Computed values

Crystal  Space group  Case  Functional  Remark  Result  experimental value
RbTlBa2Br6  #146  on the lattice of KTlBa2Br6  HSE06+BSE  -  lowest direct exciton binding energy 1.021 eV; E_opt (first bright exciton) 4.219 eV; n_BSE(589 nm) 1.996  -
rhombohedral AlF3  -  -  HSE06+BSE  -  lowest direct exciton binding energy 1.862 eV; E_opt (first bright exciton) 9.220 eV; n_BSE(589 nm) 1.384  refractive index 1.38 (at 589 nm)
AgBC4P4  #215  -  HSE06+BSE  -  lowest direct exciton binding energy 1.415 eV; E_opt (first bright exciton) 2.897 eV  -
NaInGeO4  #82  -  G0W0+BSE  -  lowest direct exciton binding energy 0.815 eV; E_opt (first bright exciton) 4.719 eV; n_BSE(589 nm) 1.724  -
LaLuNb2O8  #8  -  HSE06+BSE  doubtful  lowest direct exciton binding energy 0.466 eV; E_opt (first bright exciton) 4.099 eV; n_BSE(589 nm) 2.311  -
Mg3ZnO4  #121  -  HSE06+BSE  -  lowest direct exciton binding energy 0.529 eV; E_opt (first bright exciton) 3.958 eV; n_BSE(589 nm) 1.831  -
ilmenite MgTiO3  -  -  HSE06+BSE  -  lowest direct exciton binding energy 0.923 eV; E_opt (first bright exciton) 4.361 eV; n_BSE(589 nm) 2.237  refractive index 2.19 (geikielite (hexagonal), mean index)
YVO4  Cmcm  -  HSE06+BSE  -  lowest direct exciton binding energy 1.729 eV; E_opt (first bright exciton) 3.308 eV; n_BSE(589 nm) 1.985  YVO4 (tetragonal, I41/amd): refractive index 2.1 (single crystal, average index)
β-oxalic acid (C2H2O4)  -  at 1 GPa  G0W0+BSE  -  lowest direct exciton binding energy 2.908 eV; E_opt (first bright exciton) 6.211 eV; n_BSE(589 nm) 1.604  -
Y2CN2O2  P-3m1  -  HSE06+BSE  -  lowest direct exciton binding energy 0.699 eV; n_BSE(589 nm) 2.052  -
GaNbO4  #12  -  HSE06+BSE  -  lowest direct exciton binding energy 1.002 eV; E_opt (first bright exciton) 4.671 eV; n_BSE(589 nm) 2.154  -
ZnMoO4  P2/c  -1.5% uniaxial strain along [001]  HSE06+BSE  -  lowest direct exciton binding energy 0.514 eV; E_opt (first bright exciton) 3.312 eV; n_BSE(589 nm) 2.406  -
KClF2  R-3m  -  HSE06+BSE  -  lowest direct exciton binding energy 4.782 eV; E_opt (first bright exciton) 4.553 eV  -
KH4WNS4  #82  -  G0W0+BSE  -  lowest direct exciton binding energy 1.354 eV; E_opt (first bright exciton) 2.978 eV  -
LiO  #12  -1.2% uniaxial strain along [010]  HSE06+BSE  -  lowest direct exciton binding energy 2.795 eV; E_opt (first bright exciton) 4.232 eV  -
LaFBr2  #194  on the lattice of LaFI2  HSE06+BSE  doubtful  lowest direct exciton binding energy 1.622 eV; E_opt (first bright exciton) 3.853 eV; n_BSE(589 nm) 1.844  -